First-principles data

r2SCAN meta-GGA run on Ag6InGa2 (P-1, #2) finished: V_zz at the In nucleus = 13.7 ×10²¹ V/m², quadrupole asymmetry parameter for indium = 0.29, magnitude of the In quadrupole coupling constant = 257 MHz, highest-frequency In NQR line = 42.5 MHz, V_zz at the Ga nucleus = 4.61 ×10²¹ V/m², quadrupole asymmetry parameter for gallium = 0.85